## bare silicon (001) surface with a 2×1 reconstruction, band of the Si-B stretch of BH2 bonded to Si (mixed with the motion of the slab's own bonds; one mode per cell) at the reacting site after the step BH3(g) → BH2* + H* (at the two atoms of one dimer (bare Si and bare Si)), simulation cell of 2.4 nm²
rev-vdW-DF2 results
remark: the product may have lower forms
harmonic frequency: 680 cm-1

## low-cristobalite SiO2(101) (single-silanol coverage: 4.9 nm⁻²), band of the bend of HfH bonded to five C, N and O (mixed with the torsion of OH bonded to Si; one mode per cell) at the reacting site after the step O-Hf(C5H5)(NMe2)2* → O-HfH(C5H5)(NMe2)* + MeN=CH2 (earlier: HfCp(NMe2)3 binds at O-H and loses NMe2 as HNMe2), simulation cell of 1.6 nm²
rev-vdW-DF2 results
remark: such values missed their lab check in r2SCAN+rVV10; the product may have lower forms
harmonic frequency: 743 cm-1